Calculated properties

r2SCAN predicts that the Cs2RbGaF6(110) surface (space group Fm-3m) (9.7 Å thick film) has a surface energy of 0.4 J m-2.
r2SCAN gives the Ca2Pd2Au3(001) surface (space group C2/m) (19.2 Å thick film) a surface energy of 1.1 J m-2.
PET-MAD-S 1.6 (machine-learned potential) predicts that the Y6RuSb2(10-10) surface (space group P-62m) (7.0 Å thick film) has a surface energy of 1.0 J m-2.
revTPSS predicts that the (001) surface of Ba2HfO4 (space group I4/mmm) (13.3 Å film) (remark: doubtful: it includes the strain energy of another functional's geometry) has a surface energy of 0.5 J m-2.